With N12, we obtain for the (100) facet of MoTa3 (space group C2/m) (13.8 Å thick) a work function Φ of 4.44 eV.
Calculations on the (100) facet of VTiO4 (space group Pmma) (7.6 Å thick) with PBEsol yield a work function Φ of 4.85 eV.